ordered Mg$_{0.5}$Zn$_{0.5}$S in Pna2$_1$, no. 33, O incorporated on the S sublattice (site 2 of 2), 1 out of 16
functional: DFT-PBEsol
substitution energy: -1.32 eV

thortveitite-type In$_2$Si$_2$O$_7$, Fe incorporated on the Si sublattice, 1 out of 8
functional: DFT-r2SCAN
substitution energy: 6.23 eV